First-principles data

With SCAN, we obtain for hexagonal Nb2W3C2N3 (P-6m2, hexagonal) (+2% (0001) biaxial strain) a mean density of states in a window of roughly ±0.2 eV centred on EF of 0.239 states/eV per atom.
Calculations on tetragonal Fe2CoPd2 (I4mm, tetragonal) with PET-OMat-S (machine-learned potential) yield an average volume per atom of 13.2 Å³ per atom.